CsSrVBr6 [P312, No. 149] by r2SCAN+U+rVV10 -> effective density of states at the valence band edge at room temperature 4.8e+20 cm^-3, valence-band separation Ev1 − Ev2 within the VBM spin channel 0.05 eV, energy distance to the opposite-spin VBM 0.47 eV
TlBa2MnCl8 [P-1, No. 2] by r2SCAN+U+rVV10 -> effective density of states at the valence band edge at room temperature 3.8e+20 cm^-3, valence-band separation Ev1 − Ev2 within the VBM spin channel 0.05 eV, energy distance to the opposite-spin VBM 0.02 eV
Sr2NiSbO6 [I4/m] by r2SCAN+U -> effective density of states at the valence band edge at room temperature 1.6e+19 cm^-3, valence-band separation Ev1 − Ev2 within the VBM spin channel 0.13 eV, energy distance to the opposite-spin VBM 0.23 eV
Na3InCr2O6 [C2/m, No. 12] by r2SCAN+U -> effective density of states at the valence band edge at room temperature 3.5e+20 cm^-3, valence-band separation Ev1 − Ev2 within the VBM spin channel 0.00 eV, energy distance to the opposite-spin VBM 1.13 eV
CeDyS3 [Pnma, No. 62] by DFT (r2SCAN) -> effective density of states at the valence band edge at room temperature 7e+20 cm^-3, valence-band separation Ev1 − Ev2 within the VBM spin channel 0.00 eV, energy distance to the opposite-spin VBM 1.06 eV
YbYCl6 [C2, No. 5] by r2SCAN+rVV10 -> effective density of states at the valence band edge at room temperature 9.7e+20 cm^-3, valence-band separation Ev1 − Ev2 within the VBM spin channel 0.00 eV
Tl2Cr2TeSe6 [C2/m] by r2SCAN+rVV10 -> effective density of states at the valence band edge at room temperature 7.6e+18 cm^-3, valence-band separation Ev1 − Ev2 within the VBM spin channel 1.04 eV, energy distance to the opposite-spin VBM 0.45 eV
Cs2AmCl4 [I4/mmm] by r2SCAN+rVV10 -> effective density of states at the valence band edge at room temperature 2e+20 cm^-3, valence-band separation Ev1 − Ev2 within the VBM spin channel 0.00 eV
FrAgUSe3 [Cmcm, No. 63] by r2SCAN+rVV10 -> effective density of states at the valence band edge at room temperature 1.6e+20 cm^-3, valence-band separation Ev1 − Ev2 within the VBM spin channel 0.00 eV, energy distance to the opposite-spin VBM 0.65 eV
Na3TiCl6 [P2_1/c, No. 14] by r2SCAN+U -> effective density of states at the valence band edge at room temperature 5.7e+20 cm^-3, valence-band separation Ev1 − Ev2 within the VBM spin channel 0.00 eV, energy distance to the opposite-spin VBM 1.73 eV
ZnCoMnF6 [P-31c, No. 163] by r2SCAN+U -> effective density of states at the valence band edge at room temperature 2.2e+20 cm^-3, valence-band separation Ev1 − Ev2 within the VBM spin channel 0.00 eV, energy distance to the opposite-spin VBM 1.37 eV
Ba4YU3O12 [C2/m, No. 12] by r2SCAN+U -> effective density of states at the valence band edge at room temperature 3.9e+20 cm^-3, valence-band separation Ev1 − Ev2 within the VBM spin channel 0.01 eV, energy distance to the opposite-spin VBM 2.80 eV